Within r²SCAN, monoclinic WAlO4 (P2_1/c, No. 14) is found to have a formation enthalpy of -2.56 eV per atom.
A neutral missing tellurium atom in tetragonal MgPd5Te (P4/mmm, No. 123) (28-atom cell, chemical potentials of the pure elements) was studied in r²SCAN, where its defect formation enthalpy ΔH_f equals 3.33 eV.
Within DFT-LDA, cubic KSrRhH6 (F-43m, No. 216) is found to have a conduction-band effective mass of 0.58 m0.
Within SevenNet-l3i5 (machine-learned potential), rhombohedral KPtF6 (R-3m, No. 166) is found to have a lowest ω_opt(Γ) (< 0 if imaginary) of -46.30 1/cm.
A neutral In interstitial in In3Ga3AlSb7 (P1) (28-atom cell) was studied in rev-vdW-DF2, where its computed occupied-unoccupied gap equals 0.000 eV.
Within HSE, tetragonal TaCu3Zn2 (P4/mmm, No. 123) is found to have a density of states within about 0.4 eV of the Fermi energy of 0.324 states/eV per atom.
Within GGA-PBEsol, Mn3Fe2Co2 (R-3m) is found to have a density of states within about 0.2 eV of the Fermi energy of 1.564 states/eV per atom.
cubic MgScAu2 (Fm-3m, No. 225) was studied in r²SCAN, where its density of states within about 0.2 eV of the Fermi energy equals 0.481 states/eV per atom and its average band velocity magnitude at E_F equals 7.769 10⁵ m/s.
A slab model of the (010) surface of Ta2NbP (~14 Å thick, indexed on the ordered crystal's axes) was studied in HSE03, where its workfunction equals 4.46 eV.
Within sX-LDA, the orthorhombic LiSrAs (010) surface (Pnma, No. 62) (d_slab = 11.2 Å) is found to have a VBM depth below vacuum of 3.35 eV.
Neutral interstitial manganese in monoclinic Rb2Mn3S4 (C2/m, No. 12) (36-atom supercell) was studied in GGA-PBEsol (remark: not the ground state), where its computed occupied-unoccupied gap equals 0.000 eV.
Within r²SCAN, a neutral missing nitrogen atom (site 4 of 5) in monoclinic Hf3TiN4 (C2/m, No. 12) (48-atom supercell) is found to have a density of states within about 0.4 eV of the Fermi energy of 0.345 states/eV per atom.
Within r²SCAN, a neutral missing carbon atom in monoclinic Sc4CN (P2/m, No. 10) (24-atom supercell) is found to have a density of states within about 0.4 eV of the Fermi energy of 0.796 states/eV per atom.
Within GGA-PBEsol, Hg4ZnCd5S6Te4 (Cm) is found to have an average volume per atom of 27.9 A^3/atom.
monoclinic Bi4As4Se8TeS3 (Pm, No. 6) was studied in rev-vdW-DF2, where its formation energy referenced to the R-3m phases of BiAsSe2Te and BiAsSe2S equals 8.970 meV per atom.
A vanadium substitutional on cadmium in wurtz-stannite Cu2CdSiS4 (substituted fraction x = 1/4) was studied in PET-OMat-S (machine-learned potential), where its substitutional energy equals 0.62 eV.
Within LAK, the (101) surface of Na2PdH4 (I4/mmm) (12.3 Å film) is found to have an electron affinity χ of 2.28 eV.
Within r²SCAN, cubic Co6BSnPb (F-43m, No. 216) is found to have a ρ_calc of 9.925 g/cm³, an average nearest-neighbor distance of 2.163 Å, a lattice constant a of 7.731 Å, an average bond length from Sn to its 12 closest atoms of 2.734 Å and an average bond length from Pb to its 12 closest atoms of 2.734 Å.
Within PET-MAD-S 1.6 (machine-learned potential), a germanium substitutional on arsenic in tetragonal BaPt2As2 (I4/mmm, No. 139) (substituted fraction x = 1/10) is found to have a substitutional energy of 0.21 eV.
Within r²SCAN+SOC, the tetragonal HfTiSi (100) surface (P4/nmm, No. 129) (d_slab = 11.2 Å) is found to have a surface energy σ of 2.41 J/m².
Within mBEEF, trigonal Ba6Mg6As5PH6 (P31m, No. 157) is found to have a conduction-band effective mass of 0.45 m0.
A neutral missing lanthanum atom in tetragonal LaPdGeP (P4/nmm, No. 129) (32-atom cell, chemical potentials of the pure elements) was studied in rMS-RPBEl (remark: doubtful: it includes the strain energy of another functional's geometry), where its defect formation enthalpy ΔH_f equals 5.17 eV.
the tetragonal Co2NiGa3 (110) surface (P4/mmm, No. 123) (d_slab = 3.9 Å) was studied in r²SCAN, where its workfunction equals 4.57 eV.
Within HSE, bcc V is found to have a density of states within about 0.4 eV of the Fermi energy of 1.300 states/eV per atom.